With rev-vdW-DF2, we obtain for an ordered monolayer of the carboxylic acid C9H18O2 (R-COOH → RCOO* + ½ H2, R = octyl) on pristine W(110) (4.72 × 10¹⁴ molecules/cm², 1 per cell) (remark: a carboxylate has bent over, and binds through its carbon too) an avg. no. of bonds to substrate of 6 per molecule and an average distance from the adsorbate's C to the surface W atoms it is bonded to of 2.46 angstrom.